Simulation summary

crystal; system; theory; remark; ionisation energy (mean of both faces) [eV]; electron affinity (mean of both faces) [eV]; calculated band gap (counting any surface states) [eV]
M-phase (P21/c) ZrO2 (011) film with 12 layers of metal ions and vacuum on both sides; clean slab; one-shot HSE06 on r2SCAN+rVV10 orbitals and geometries; "not checked against measurements; the k-mesh can miss a band edge"; 7.05; 1.69; 5.36
unsupported 8-cation-layer HfO2 (100) slab cleaved from the tetragonal P42/nmc phase; Miller indices referred to a 3.6 × 3.6 × 5.2 Å cell, 1 HF adsorbed per 37 Å² surface cell on each side; one-shot HSE06 on r2SCAN+rVV10 orbitals and geometries; "not checked against measurements; it may have no barrier to the lower form; sensitive to the arrangement of H; only metastable; the k-mesh can miss a band edge"; 8.30; 2.21; 6.09